DFT results

TiCu8(110) surface (No. 139), 10.9 Å film by LDA → work function 4.8 eV